First-principles data

crystal	symmetry	system	method	remark	surface energy [J/m²]
(10-10) Sn2GaLa6 surface	P-62m	film 14.1 angstroms in thickness	HSE06 hybrid DFT	doubtful: it includes the strain energy of another functional's geometry	0.8
FeCo5	Cmmm	(010) surface, 5.3 Å film	HSE06 hybrid DFT	doubtful: it includes the strain energy of another functional's geometry	1.8
(100) MgCs2Cl4 surface	I4/mmm	film 7.6 angstroms in thickness	GGA-PBEsol	-	0.2
(11-20) BiInSe2 surface	R3m	film 6.3 angstroms in thickness	r2SCAN meta-GGA	-	0.4